Computed values

Calculations on MnVSi2 (space group P21) (-3.6% uniaxial strain along [010]) with DFT-PBEsol yield a longest distance from Si to its first shell of neighbours of 2.939 Å and a mean transverse strain of 0.992 %.

With DFT-PBEsol, we obtain for Br2 K1 P1 Ti1 (space group P-6m2) (on the lattice of KHfPBr2) a calculated band gap of 0.00 eV.

With DFT (LDA), we obtain for Al2 N1 P1 (space group P3m1) (-0.5% biaxial strain in the (0001) plane) a volume of 14.5 Å³/atom.

With DFT-PBEsol, we obtain for Hf3 O8 Sn1 (space group I-42m) a hole mass (harmonic mean over directions) of 1.447 m_e.

With DFT-PBE, we obtain for ordered Sn0.25Ge0.25Si0.5O2 (space group Cmmm) (-0.8% biaxial strain in the (001) plane) a lattice constant a of 6.168 Å, a lattice constant b of 6.319 Å, a lattice constant c of 5.825 Å, a density of 5.493 g/cm³, a mean distance to the nearest neighbour of 1.838 Å and a shortest distance from Sn to its first shell of neighbours of 2.014 Å.

With DFT (LDA), we obtain for B3 N2 P1 (space group Imm2) (+0.8% uniaxial strain along [100]) an energy relative to the unstrained cell of 0.824 meV/atom and a uniaxial stress, positive in tension of 4.550 GPa.

With PBE0@PBE, we obtain for alpha-SnSe (space group Pnma) (-2.4% biaxial strain in the (100) plane, other dimensions held) a calculated smallest direct gap of 1.446 eV. In the lab, unstrained SnSe (orthorhombic, Pnma) shows a smallest direct gap of 1.2 eV (300 K).

With DFT (LDA), we obtain for CoNi3Si2 (space group P21/m) (+3.6% biaxial strain in the (001) plane, other dimensions held) a calculated band gap of 0.00 eV.

With MACE-MPA-0+D3(BJ) (machine-learned potential), we obtain for PTaO4 (space group Cmmm) a volume of 10.0 Å³/atom.

Calculations on Al1 In1 O3 (space group R32) (+1% biaxial strain in the (0001) plane) with revPBE+D3(BJ) yield an energy relative to the unstrained cell of 2.849 meV/atom and a mean in-plane stress, positive in tension of 4.136 GPa.

With PET-MAD-S 1.6 (machine-learned potential), we obtain for HgZn4S5 (space group R3m) (+3.6% shear strain between [0001] and [11-20]) an energy relative to the unstrained cell of 1.983 meV/atom and a shear stress of 0.861 GPa.

Calculations on ordered PbHf0.5Zr0.5O3 (space group P4/mmm) with MACE-MPA-0 (machine-learned potential) (remark: without LO-TO splitting) yield a highest zone-center phonon of 740 cm-1.